## zirconium tin platinum selenide Zr2SnPtSe8 (P3m1), +1% biaxial strain in the (0001) plane
rVV10 results
average volume per atom: 25.5 Å³ per atom

## gold copper fluoride AuCuF6 (R-3)
DFT-PBEsol results
lowest zone-centre optic mode frequency (negative when imaginary): 71.36 1/cm

## Pt4ZnGa3Ge4 (P-43m)
DFT-PBEsol results
average volume per atom: 17.5 Å³ per atom

## AlAgC4N4 (P-43m)
PET-OMat-S (machine-learned potential) results
average volume per atom: 23.8 Å³ per atom

## FeSi2 (Fm-3m), +2.4% biaxial strain in the (001) plane
WC results
density of states within about 0.2 eV of the Fermi energy: 0.866 states/eV per atom
average Fermi velocity: 4.042 10⁵ m/s
E(ε) − E(0): 5.450 meV/atom
direction-averaged in-plane stress σ_ip (positive for tension): 3.509 GPa

## MnCs2Cl4Br2 (I4/mmm)
DFT-PBEsol results
electron effective mass: 0.86 mₑ

## cesium gold carbide CsAuC2 (P42/mmc)
DFT-PBEsol results
electron effective mass: 0.34 mₑ

## Ag2MgSiS4 (P-42m)
DFT-PBEsol results
remark: without LO-TO splitting
top zone-centre optical mode: 490 1/cm